First-principles data

r2SCAN gives Br at a vacancy trap on the Ta sublattice of hexagonal TaN (P6̄2m) (energetically preferred site on the tantalum sublattice, bromine adjacent to 6 N and 1 Ta) a lowest of the three local vibrational mode energies of Br (host atoms fixed) of 22 meV, a ħω_2 of Br in the frozen host (ω1 ≤ ω2 ≤ ω3) of 22 meV and a highest Br vibrational frequency ħω in the rigid-lattice approximation of 31 meV.